When a sheet of HfVS2Se2 is calculated with GGA-PBE, the N(E) within ~0.2 eV of EF is 0.478 states/eV per atom, the spin polarization near the Fermi level is 84.08 % and the maximum atom-resolved spin moment is 1.135 Bohr magnetons.

When GaInSeTe (P-3m1) is calculated with MACE-MPA-0+D3(BJ) (machine-learned potential), the elastic modulus C44 is 8.08 GPa and the isotropic Poisson ratio (VRH) is 0.270.